Computed values

[r²SCAN+rVV10] fcc Co(100) grown on Pd4S(001): work of separation W_sep = 3.93 J/m2, closest atomic contact across the interface = 2.47 Å, ΔΦ (film relative to the substrate) = -0.454 eV
[r²SCAN+rVV10 with HSE06 band edges] CF/BiOI vdW heterojunction: electron barrier from the bottom layer into the top layer = 0.611 eV